Simulation summary

pair of neutral Al and Cr atoms in vacuum, lowest electronic state found, relative to the separated-atom limit / scalar-relativistic Hartree-Fock (remark: not checked against measurements) / interaction energy ΔE_int at 1 Å 68.89 eV / interaction energy ΔE_int at 1.1 Å 45.15 eV / interaction energy ΔE_int at 1.2 Å 30.34 eV / interaction energy ΔE_int at 1.3 Å 20.72 eV / interaction energy ΔE_int at 1.4 Å 14.56 eV / interaction energy ΔE_int at 1.5 Å 10.40 eV
pair of neutral Na and Te atoms in vacuum, lowest electronic state found, relative to the separated-atom limit / scalar-relativistic PBE0 (remark: not checked against measurements; the basis may hold a barely bound electron too tightly) / interaction energy ΔE_int at 0.2 Å 10202.2 eV / interaction energy ΔE_int at 0.4 Å 2072.6 eV
pair of neutral S and Hg atoms in vacuum, lowest electronic state found, relative to the separated-atom limit / scalar-relativistic CCSD(T) (remark: not checked against measurements) / interaction energy ΔE_int at 1.8 Å 2.743 eV / interaction energy ΔE_int at 2 Å 0.374 eV / interaction energy ΔE_int at 2.2 Å -0.261 eV / interaction energy ΔE_int at 2.4 Å -0.183 eV
an isolated pair of neutral Re and Pt atoms, lowest electronic state found, relative to the separate atoms / scalar-relativistic LDA (remark: not checked against measurements; lacks spin-orbit coupling, which matters here) / interaction energy ΔE_int at 1.8 Å 0.242 eV / interaction energy ΔE_int at 2 Å -3.979 eV / interaction energy ΔE_int at 2.2 Å -5.051 eV
pair of neutral Li and N atoms in vacuum, lowest electronic state found, relative to the separated-atom limit / scalar-relativistic LDA (remark: not checked against measurements) / interaction energy ΔE_int at 0.25 Å 365.4 eV / interaction energy ΔE_int at 0.3 Å 240.7 eV / interaction energy ΔE_int at 0.35 Å 163.0 eV / interaction energy ΔE_int at 0.4 Å 113.2 eV / interaction energy ΔE_int at 0.45 Å 80.52 eV / interaction energy ΔE_int at 0.5 Å 58.72 eV
pair of neutral Si and Re atoms in vacuum, lowest electronic state found, relative to the separated-atom limit / scalar-relativistic LDA (remark: not checked against measurements; lacks spin-orbit coupling, which matters here) / interaction energy ΔE_int at 0.9 Å 182.0 eV / interaction energy ΔE_int at 1 Å 113.1 eV / interaction energy ΔE_int at 1.1 Å 70.59 eV / interaction energy ΔE_int at 1.2 Å 44.37 eV / interaction energy ΔE_int at 1.3 Å 27.44 eV / interaction energy ΔE_int at 1.4 Å 15.96 eV
pair of neutral Al and Sr atoms in vacuum, lowest electronic state found, relative to the separated-atom limit / scalar-relativistic ωB97M-V (remark: not checked against measurements) / interaction energy ΔE_int at 0.5 Å 1029.5 eV / interaction energy ΔE_int at 0.6 Å 583.3 eV / interaction energy ΔE_int at 0.7 Å 350.1 eV / interaction energy ΔE_int at 0.8 Å 226.6 eV / interaction energy ΔE_int at 0.9 Å 155.0 eV / interaction energy ΔE_int at 1 Å 108.9 eV
pair of neutral Kr and Te atoms in vacuum, lowest electronic state found, relative to the separated-atom limit / scalar-relativistic r2SCAN (remark: not checked against measurements) / interaction energy ΔE_int at 3.5 Å 0.028 eV / interaction energy ΔE_int at 3.75 Å -0.003 eV
pair of neutral Na and V atoms in vacuum, lowest electronic state found, relative to the separated-atom limit / scalar-relativistic PBE0 (remark: not checked against measurements) / interaction energy ΔE_int at 1.6 Å 4.767 eV / interaction energy ΔE_int at 1.8 Å 2.399 eV / interaction energy ΔE_int at 2 Å 0.997 eV / interaction energy ΔE_int at 2.2 Å 0.153 eV / interaction energy ΔE_int at 2.4 Å -0.321 eV / interaction energy ΔE_int at 2.6 Å -0.571 eV
an isolated pair of neutral Sr and Ru atoms, lowest electronic state found, relative to the separate atoms / scalar-relativistic PBE0 (remark: not checked against measurements; the basis may hold a barely bound electron too tightly) / interaction energy ΔE_int at 0.4 Å 4858.1 eV
pair of neutral Ti and Pd atoms in vacuum, lowest electronic state found, relative to the separated-atom limit / scalar-relativistic r2SCAN (remark: not checked against measurements; r2SCAN's free Ti atom has a configuration that isn't the lowest in CCSD(T)) / interaction energy ΔE_int at 1.5 Å 6.584 eV / interaction energy ΔE_int at 1.6 Å 2.551 eV / interaction energy ΔE_int at 1.8 Å -1.281 eV / interaction energy ΔE_int at 2 Å -2.569 eV
pair of neutral S and Os atoms in vacuum, lowest electronic state found, relative to the separated-atom limit / scalar-relativistic r2SCAN (remark: not checked against measurements; lacks spin-orbit coupling, which matters here) / interaction energy ΔE_int at 1.6 Å 1.557 eV / interaction energy ΔE_int at 1.8 Å -3.190 eV / interaction energy ΔE_int at 2 Å -4.603 eV
an isolated pair of neutral Ar and Pd atoms, lowest electronic state found, relative to the separate atoms / scalar-relativistic Hartree-Fock (remark: not checked against measurements) / interaction energy ΔE_int at 0.25 Å 8770.9 eV / interaction energy ΔE_int at 0.3 Å 5849.1 eV / interaction energy ΔE_int at 0.35 Å 4022.0 eV / interaction energy ΔE_int at 0.4 Å 2800.4 eV / interaction energy ΔE_int at 0.45 Å 2015.1 eV / interaction energy ΔE_int at 0.5 Å 1489.8 eV
an isolated pair of neutral Cu and Tc atoms, lowest electronic state found, relative to the separate atoms / scalar-relativistic PBE0 (remark: not checked against measurements) / interaction energy ΔE_int at 0.3 Å 7965.1 eV / interaction energy ΔE_int at 0.35 Å 5355.5 eV / interaction energy ΔE_int at 0.4 Å 3708.2 eV / interaction energy ΔE_int at 0.45 Å 2644.6 eV / interaction energy ΔE_int at 0.5 Å 1943.9 eV / interaction energy ΔE_int at 0.6 Å 1035.3 eV
pair of neutral I and Xe atoms in vacuum, lowest electronic state found, relative to the separated-atom limit / scalar-relativistic PBE0 (remark: not checked against measurements) / interaction energy ΔE_int at 0.8 Å 814.2 eV / interaction energy ΔE_int at 0.9 Å 526.4 eV / interaction energy ΔE_int at 1 Å 345.9 eV / interaction energy ΔE_int at 1.1 Å 234.2 eV / interaction energy ΔE_int at 1.2 Å 162.9 eV / interaction energy ΔE_int at 1.3 Å 115.5 eV
pair of neutral Be and B atoms in vacuum, lowest electronic state found, relative to the separated-atom limit / scalar-relativistic CCSD(T) (remark: not checked against measurements) / interaction energy ΔE_int at 0.05 Å 4341.8 eV / interaction energy ΔE_int at 0.07 Å 2809.5 eV / interaction energy ΔE_int at 0.1 Å 1723.3 eV / interaction energy ΔE_int at 0.125 Å 1247.9 eV / interaction energy ΔE_int at 0.15 Å 945.7 eV / interaction energy ΔE_int at 0.2 Å 586.8 eV
pair of neutral Te and Ta atoms in vacuum, lowest electronic state found, relative to the separated-atom limit / scalar-relativistic LDA (remark: not checked against measurements) / interaction energy ΔE_int at 0.9 Å 453.1 eV / interaction energy ΔE_int at 1 Å 288.2 eV
an isolated pair of neutral He and Pt atoms, lowest electronic state found, relative to the separate atoms / scalar-relativistic CCSD(T) (remark: not checked against measurements; lacks spin-orbit coupling, which matters here) / interaction energy ΔE_int at 0.6 Å 140.0 eV / interaction energy ΔE_int at 0.7 Å 79.72 eV / interaction energy ΔE_int at 0.8 Å 46.30 eV / interaction energy ΔE_int at 0.9 Å 26.92 eV / interaction energy ΔE_int at 1 Å 15.46 eV / interaction energy ΔE_int at 1.1 Å 8.703 eV
pair of neutral Rb and Sn atoms in vacuum, lowest electronic state found, relative to the separated-atom limit / scalar-relativistic CCSD(T) (remark: not checked against measurements) / interaction energy ΔE_int at 1.5 Å 35.52 eV / interaction energy ΔE_int at 1.6 Å 25.09 eV / interaction energy ΔE_int at 1.8 Å 12.67 eV / interaction energy ΔE_int at 2 Å 6.481 eV / interaction energy ΔE_int at 2.2 Å 3.291 eV / interaction energy ΔE_int at 2.4 Å 1.366 eV
pair of neutral Se and Sr atoms in vacuum, lowest electronic state found, relative to the separated-atom limit / scalar-relativistic CCSD(T) (remark: not checked against measurements) / interaction energy ΔE_int at 1.5 Å 24.99 eV / interaction energy ΔE_int at 1.6 Å 17.00 eV / interaction energy ΔE_int at 1.8 Å 6.798 eV / interaction energy ΔE_int at 2 Å 1.272 eV / interaction energy ΔE_int at 2.2 Å -1.432 eV / interaction energy ΔE_int at 2.4 Å -2.552 eV
pair of neutral Hf and Pt atoms in vacuum, lowest electronic state found, relative to the separated-atom limit / scalar-relativistic ωB97M-V (remark: not checked against measurements; lacks spin-orbit coupling, which matters here) / interaction energy ΔE_int at 1.1 Å 171.2 eV / interaction energy ΔE_int at 1.2 Å 104.3 eV / interaction energy ΔE_int at 1.3 Å 63.15 eV / interaction energy ΔE_int at 1.4 Å 37.44 eV / interaction energy ΔE_int at 1.5 Å 21.10 eV / interaction energy ΔE_int at 1.6 Å 10.81 eV
pair of neutral Ti and Tc atoms in vacuum, lowest electronic state found, relative to the separated-atom limit / scalar-relativistic PBE0 (remark: not checked against measurements) / interaction energy ΔE_int at 0.6 Å 910.8 eV / interaction energy ΔE_int at 0.7 Å 523.2 eV / interaction energy ΔE_int at 0.8 Å 294.2 eV / interaction energy ΔE_int at 0.9 Å 167.8 eV / interaction energy ΔE_int at 1 Å 96.84 eV / interaction energy ΔE_int at 1.1 Å 55.34 eV
Br–Br pair (neutral atoms, isolated), lowest electronic state found, relative to the separated-atom limit / scalar-relativistic CCSD(T) (remark: not checked against measurements) / interaction energy ΔE_int at 0.6 Å 1099.5 eV / interaction energy ΔE_int at 0.7 Å 614.9 eV / interaction energy ΔE_int at 0.8 Å 368.9 eV / interaction energy ΔE_int at 0.9 Å 234.6 eV / interaction energy ΔE_int at 1 Å 154.2 eV / interaction energy ΔE_int at 1.1 Å 102.2 eV
pair of neutral Ga and Tl atoms in vacuum, lowest electronic state found, relative to the separated-atom limit / scalar-relativistic ωB97M-V (remark: not checked against measurements) / interaction energy ΔE_int at 0.35 Å 8704.5 eV / interaction energy ΔE_int at 0.4 Å 5985.3 eV / interaction energy ΔE_int at 0.45 Å 4234.0 eV / interaction energy ΔE_int at 0.5 Å 3032.3 eV / interaction energy ΔE_int at 0.6 Å 1596.7 eV / interaction energy ΔE_int at 0.7 Å 899.6 eV